DFT results

When the ligand transfer F* + In(CH3)3 → CH3* + InF(CH3)2, which hands CH3 to a top Al atom (originally bonded to 6 F) on α-AlF3(01-12) at its sixfold site (1.92 nm² cell) is calculated with r²SCAN+rVV10, the Bader charge of the reacting Al atom at the transition state is 2.64 e, the Bader charge of the reacting F atom at the transition state is -0.87 e, the Bader charge of the reacting In atom at the transition state is 1.38 e and the Bader charge of the reacting C atom at the transition state is -0.60 e.

When the reaction O-AlEt2* + H2O → O-AlEt(OH)* + C2H6 (co-reactant's ligand exchange; following O-H* + AlEt3 → O-AlEt2* + C2H6; the grafted Al is bonded to two O of the surface) on hydroxylated m-HfO2(001) slab carrying 7.6 bridging OH groups per square nanometre (calculated in a cell of 1.06 square nanometers) is calculated with r²SCAN+rVV10 (remark: charges from the smooth valence density), the Bader charge on the reacting Al atom in the transition state is 2.38 e, the Bader charge on the reacting C atom in the transition state is -0.54 e, the Bader charge on the reacting O atom in the transition state is -1.31 e and the Bader charge on the reacting H atom in the transition state is 0.37 e.

We ran r²SCAN+rVV10 on the etch step *RuF4 + *F → RuF5(g) (the Ru is an adatom, and takes F from the terrace) on RuAl(110) with 9.0 F per nm² on its terrace (1.00 nm² cell) (remark: other bonds change too; r2SCAN+rVV10's magnetism here may be an artefact) and found that its Bader charge of the reacting Al atom at the transition state is 2.10 e and its Bader charge of the reacting F atom at the transition state is -0.84 e.

When the reaction O-AlMeCl* + H2O → O-AlCl(OH)* + CH4 (co-reactant's ligand exchange; following O-H* + AlMe2Cl → O-AlMeCl* + CH4; the grafted Al is bonded to two O and one OH of the surface) on hydroxylated m-ZrO2(001) slab carrying 7.5 bridging OH groups per square nanometre (calculated in a cell of 1.07 square nanometers) is calculated with r²SCAN+rVV10 (remark: charges from the smooth valence density), the Bader charge on the reacting Al atom in the transition state is 2.48 e, the Bader charge on the reacting C atom in the transition state is -0.60 e, the Bader charge on the reacting O atom in the transition state is -1.35 e and the Bader charge on the reacting H atom in the transition state is 0.50 e.

We ran r²SCAN+rVV10 on the reaction C2H5* + H* → C2H6(g) (recombinative desorption) at two top atoms that face each other across a trough (Al-C2H5 and As-H) on otherwise unpassivated AlAs(110) surface (cell cross-section 1.36 nm² parallel to the surface) and found that its Bader charge of the reacting Al atom at the transition state is 2.12 e, its Bader charge of the reacting As atom at the transition state is -1.73 e, its Bader charge of the reacting H atom at the transition state is 0.15 e and its Bader charge of the reacting C atom at the transition state is -0.67 e.

We ran r²SCAN+rVV10 on the reaction O-AlMeCl* + H2O → O-AlCl(OH)* + CH4 (co-reactant's ligand exchange; following O-H* + AlMe2Cl → O-AlMeCl* + CH4; the grafted Al is bonded to one O and one OH of the surface) on hydroxylated (0001) surface of hexagonal La2O3 with 10.0 OH groups per nm² (cell cross-section 1.20 nm² parallel to the surface) (remark: the saddle covers only a later part of the step) and found that its Bader charge of the reacting Al atom at the transition state is 2.52 e and its Bader charge of the reacting C atom at the transition state is -0.59 e.

We ran r²SCAN+rVV10 on the reaction AlMe3 → AlMe2* + Me* (dissociative adsorption) on clean Nb(110) (cell cross-section 1.23 nm² parallel to the surface) and found that its Bader charge of the reacting Al atom at the transition state is 1.25 e and its Bader charge of the reacting C atom at the transition state is -0.74 e.